formula & space group & case & functional & remark & result \\
\hline
Ti3InN & Pm-3m & Si substituting for Ti, 1 in 24 & DFT (PBEsol) & doubtful: the moment doesn't fit the electron count, so bands are partly filled on this k-mesh & cell spin magnetic moment 2.996 Bohr magnetons; maximum site-projected spin moment 0.104 Bohr magnetons \\
Cr$_{3}$As & Pm$\bar{3}$n, cubic & C$_{\mathrm{i}}^{×}$ defect, 32-atom supercell, referenced to the pure elements & DFT-LDA & doubtful: it includes the strain energy of another functional's geometry & defect formation enthalpy ΔH$_{f}$ 3.4 eV \\